{"formula": "In2Co3S2", "sg": "R-3m, rhombohedral", "xc": "DFT-r2SCAN", "chroma C*": 5, "lightness L*": 73, "redness a*": 2, "yellowness b*": 5, "share of sunlight that a flat surface absorbs [%]": 53, "transmittance of daylight through a film 10 nm thick [%]": 32}
{"formula": "Ti4MoTe4", "sg": "I4/m", "xc": "r2SCAN+rVV10", "chroma C*": 4, "lightness L*": 73, "redness a*": 1, "yellowness b*": 4, "share of sunlight that a flat surface absorbs [%]": 54, "transmittance of daylight through a film 10 nm thick [%]": 29}
{"formula": "D019 GaMn3", "sg": "P63/mmc, hexagonal", "xc": "DFT-r2SCAN", "chroma C*": 4, "lightness L*": 74, "redness a*": 3, "yellowness b*": 2, "least plasma energy over polarisations [eV]": 2.45, "ratio of the second-greatest to the greatest of the three principal plasma energies": 0.83}
{"formula": "Cu3YO4", "sg": "Pm-3n, cubic", "xc": "DFT-r2SCAN", "chroma C*": 13, "lightness L*": 48, "redness a*": -7, "yellowness b*": -11, "least plasma energy over polarisations [eV]": 0.65, "ratio of the second-greatest to the greatest of the three principal plasma energies": 1}
{"formula": "A15 HgTi3", "xc": "DFT-r2SCAN", "chroma C*": 9, "lightness L*": 82, "redness a*": 0.00, "yellowness b*": 9, "least plasma energy over polarisations [eV]": 2.19, "ratio of the second-greatest to the greatest of the three principal plasma energies": 0.93}
{"formula": "Rh2MnAl", "sg": "Fm-3m", "xc": "DFT-r2SCAN", "chroma C*": 1, "lightness L*": 76, "redness a*": 0.00, "yellowness b*": 1, "least plasma energy over polarisations [eV]": 3.74, "ratio of the second-greatest to the greatest of the three principal plasma energies": 1}
{"formula": "Al2MnSi", "sg": "P63/mmc, hexagonal", "xc": "DFT-r2SCAN", "chroma C*": 5, "lightness L*": 68, "redness a*": 2, "yellowness b*": -4, "least plasma energy over polarisations [eV]": 1.90, "ratio of the second-greatest to the greatest of the three principal plasma energies": 0.74}
{"formula": "Al3Co4Ge", "sg": "Pmmm, orthorhombic", "xc": "DFT-r2SCAN", "chroma C*": 1, "lightness L*": 73, "redness a*": -1, "yellowness b*": 1, "least plasma energy over polarisations [eV]": 3.01, "ratio of the second-greatest to the greatest of the three principal plasma energies": 0.94}
{"formula": "CrB", "sg": "Cmcm", "xc": "DFT-r2SCAN", "chroma C*": 7, "lightness L*": 77, "redness a*": 4, "yellowness b*": 6, "least plasma energy over polarisations [eV]": 3.32, "ratio of the second-greatest to the greatest of the three principal plasma energies": 0.94}